Computed values

## LaNi₄B (P6/mmm), relaxed using the r2SCAN functional
HSE06 + Boltzmann transport with a constant mean free path results
remark: not checked against measurements
three-axis-averaged transverse orbital Δρ/ρ(0) at Bℓ = 100 T nm (ℓ the mean free path): 2.4 %
three-axis-averaged transverse orbital Δρ/ρ(0) at Bℓ = 1000 T nm (ℓ the mean free path): 52 %
relative resistivity change from orbital motion in a longitudinal magnetic field, averaged over three axes at Bℓ = 100 T nm: 1.3 %
relative resistivity change from orbital motion in a longitudinal magnetic field, averaged over three axes at Bℓ = 1000 T nm: 30 %

## gas-phase ion-pair formation e⁻ + GaMe3(NH3) → GaMe3⁻ + NH3⁺ + e⁻
ωB97M-V//ωB97X-D3(BJ) results
remark: not checked against measurements
0 K thermochemical limit for the reaction: 10.97 eV